Computed values

r2SCAN fit to orders, mean field predicts that rutile-type palladium difluoride (P4_2/mnm) (transition: Néel) has a MFA antiferromagnetic transition temperature T_N by energy-mapping analysis of 419 K.
r2SCAN+rVV10 predicts that Li3LuBr6 (C2) has a heat of formation of -1.86 eV atom⁻¹.
band alignment (HSE06, as a correction to r2SCAN+rVV10) predicts that a (100)-oriented surface of CuAu-ordered copper aluminium disulphide (against: water) has a HSE06 driving force for photocatalytic H₂ evolution at pH 7 of 0.87 eV, a HSE06 driving force for water oxidation at pH 7 of 0.83 eV and a HSE06 minimum band-edge margin for overall water splitting at neutral pH of 0.83 eV.
r2SCAN+rVV10 predicts that a (116)-oriented surface of BaZnBiSb (I4/mmm) has a surface energy of 0.67 J m-2.
r2SCAN+rVV10 gives a (0001)-oriented surface of PbSbO3Cl (R-3) a depth of the valence band maximum below the vacuum level in semilocal DFT of 7.78 eV and a χ (semilocal DFT) of 4.52 eV.
Our DFT code (PBEsol) predicts that Si: the Si(001) surface with 1 B, 1 Cl and 2 H added, structure f0a3e0 has an E − E_start of -0.05 eV.
r2SCAN gives Mg2NiSi (P63/mmc) a heat of formation of -0.28 eV atom⁻¹.
PBEsol Born-Oppenheimer dynamics with relativistic knock-on kinematics predicts that the Hg PKA in GaP (ε = −1.72%) has a critical electron energy for knock-on displacement of 434 keV.
PBE predicts that CsRhPb4 (P4/nbm) has an average volume per atom of 35.6 Å³ per atom.
r2SCAN predicts that HoThAl4 (P6/mmm) has a crystal density of 6.46 g cm⁻³, an energy relative to the most stable decomposition products of 37 meV atom⁻¹ and a total DOS at the Fermi energy of 0.31 per eV per atom.
r2SCAN+rVV10 gives NaNbTe2 (P6_3/mmc) a lowest antisite pair formation energy of 4.04 eV.
vdW-DF-cx predicts that ilmenite TiSnO3 has a heat of formation of -2.44 eV atom⁻¹.
r2SCAN gives Tb2Rh3Ge5 (Ibam) (remark: 4f moments left out; the magnetic order is undecided) a maximum atomic magnetic moment μ_max of 0.08 Bohr magnetons, a magnetic polarization J of 0.01 T, an abs(P(E_F)) of 8 % and an E(lowest non-FM order) − E(FM) of 0.0 meV per magnetic atom.
r2SCAN gives CsVTeO5 (P2_1/c) a net magnetization of 0.00 μ_B/atom.
DD-r2SCANH with spin-orbit coupling gives CsVO2(OH)2 (Fdd2) an excess of the smallest direct bandgap over the fundamental bandgap at the DD-r2SCANH level of 0.00 eV.
HSE06 gives Cu3Mg2SbO6 (C2/m) a computed E_gap of 2.47 eV.
r2SCAN gives Li2ZnS2 (P3m1) an average volume per atom of 16.5 Å³ per atom.
PET-OMat, on slabs that it relaxed and DFT didn't predicts that Zr3Cu2As2Te2 (P-3m1) has a weighted surface energy of the Wulff shape (slabs relaxed by MLIP only) of 0.27 J m-2, a percentage of total facet area on the dominant form of the equilibrium habit, from slabs relaxed by a machine-learned force field (MLFF) alone of 60 %, a flatness of the Wulff polyhedron from surface slabs optimised solely by an ML potential of 2.76, a Wulff shape elongation (slabs relaxed with an MLIP only) of 1 and a sphericity Ψ of the Wulff construction from MLIP-relaxed slabs without DFT relaxation of 0.75.
r2SCAN+U, scaled to measurement predicts that smithsonite (ZnCO3) (R-3c) has a r²SCAN+U emission energy E_em of Mn²⁺ of 1.87 eV.
r2SCAN gives PbCl2 (plumbous chloride) (Fm-3m) a heat of formation of -1.38 eV atom⁻¹. In the lab, PbCl2 (Pnma) shows a formation enthalpy of -359.4 kJ/mol (298 K).
r2SCAN+rVV10 predicts that LaRuGe3 (I4mm) has a heat of formation of -0.68 eV atom⁻¹.
r2SCAN with independent particles and HSE06's gap, where absorption reaches 1 per μm predicts that CuGaCl4 (P-42c) (gap: HSE06, wavelength: 193, thickness: 500) has a photon energy at α = 1 × 10⁴ cm⁻¹ of 4.45 eV.
VASP (PBEsol with hybrid band edges) gives Mg-doped CuAlO2 (10^16.6 cm⁻³) grown at 700 °C with an anion share of 1 and a Cu share of 1 a log10 of the number of compensating elementary charges per cm³ of 16.12, a log10 of the solid solubility limit in atoms/cm³ of 19.50 and a supersaturation (μ − μ_sat) of -0.643 eV.
r2SCAN+rVV10 predicts that frankdicksonite (barium difluoride) has a net magnetization of 0.00 μ_B/atom.